[r²SCAN] ScGa (Cmcm): minimum optical phonon frequency ω_min at the Γ point (imaginary modes negative) = 109.4 cm^-1, e-ph coupling constant = 0.364, electron mean free path at 300 K = 4.436 nm
[PBEsol] RbAuICl (R3m): calculated lowest direct band-gap energy E_dir = 3.454 eV